Simulation summary

Calculations on an O atom (bonded to 1 In, 1 Ga and 1 Zn; to 1 In, 1 Ga and 2 Zn without the defect; 1.70 Å from the defect) at interstitial H (charge +1; as a hydroxyl; nearest metals Zn at 2.3 Å, In at 2.6 Å, Ga at 2.6 Å, Zn at 2.7 Å and In at 3.0 Å) in amorphous InGaZnO4 (cooled at 270 K/ps) with HSE06 on r2SCAN geometries (remark: such values missed their lab check; a learned potential made the glass) yield a ¹⁷O quadrupolar coupling constant C_Q of 4.03 MHz.